Simulation summary

LiTl₃U₂Se₆ in C2/m, no. 12 was studied in r²SCAN+rVV10, where its density of states at the Fermi level with spin-orbit coupling equals 0.19 per eV per atom.

Within r²SCAN, TiTa₆C₃S₆ in C2/m, no. 12 is found to have a density of states at the Fermi level with spin-orbit coupling of 0.30 per eV per atom and an atomization energy per atom with SOC of 6.75 eV per atom.

Within r²SCAN, Hf₃ZrC₂ in R3̄m, no. 166 is found to have a density of states at the Fermi level with spin-orbit coupling of 0.58 per eV per atom and an atomization energy per atom with SOC of 7.21 eV per atom.

Sc₄Pt₃Au in R3̄m, no. 166 was studied in r²SCAN, where its density of states at the Fermi level with spin-orbit coupling equals 0.42 per eV per atom.

Au₈Al₂Si in Immm, no. 71 was studied in r²SCAN, where its density of states at the Fermi level with spin-orbit coupling equals 0.28 per eV per atom.

ZnGaBi in F4̄3m, no. 216 was studied in r²SCAN, where its density of states at the Fermi level with spin-orbit coupling equals 0.07 per eV per atom.

Within r²SCAN, GdTaSi in P4/nmm, no. 129 is found to have a density of states at the Fermi level with spin-orbit coupling of 0.25 per eV per atom.

Within r²SCAN, Ti5MoPt4 in P4/mmm is found to have a density of states at the Fermi level with spin-orbit coupling of 0.97 per eV per atom.